DFT results

- GeO4Si(100) surface in Pmn21, #31, d_slab = 5.6 Å: revPBE+D3(BJ) electron affinity 5.24 eV
- Ge4Si3Sn in C2, #5, B replacing Si (BSi) (site 3 of 3), substituted fraction x = 1/12: PET-OMAD-S (machine-learned potential) ΔE_sub 0.55 eV